Crystal  Case  Functional  CQ(⁶⁷Zn) [MHz]  Local spin population from Voronoi analysis [electrons]
zinc oxide (ZnO)  Al incorporated on the Zn sublattice complexed with a vacancy on the Zn sublattice, charge 0, spin 1/2, about C1 symmetry, nucleus: Zn with 4 O at 1.93 to 2.00 Å, 2.0 Å from the atom with the most spin  r²SCAN on HSE06 geometries  14.6  0.009